Computed values

compound & case & functional & R(Rh-N_LG) in the reactant, LG = leaving group [angstrom] & total Wiberg-Mayer bond order to the dissociating ligand & q$_{Bader}$(LG), reactant (LG = leaving group) [e] & unrelaxed electronic dissociation energy [kJ/mol] \\
\hline
gas-phase reaction Rh(Me-amd)(CO)2 → Rh(CO)2 + Me-amd & Me-amd: N,N'-dimethylacetamidinato & PBE0-D3(BJ) & 2.067 & 0.77 & -0.40 & 432 \\